DFT results

GaAl3P4 (P-43m), interstitial Ar, an ordered alloy
functional: r²SCAN with HSE06 band edges
remark: the carriers may be the host's own; a lower state may be missing
zero phonon line (electron capture at charge +2): 1.32 eV
relaxation energy (electron capture at charge +2): 0.84 eV
mean phonon energy (electron capture at charge +2): 21 meV
lower bound on the Huang Rhys factor (electron capture at charge +2): 40.7
classical barrier to nonradiative capture (electron capture at charge +2): 0.07 eV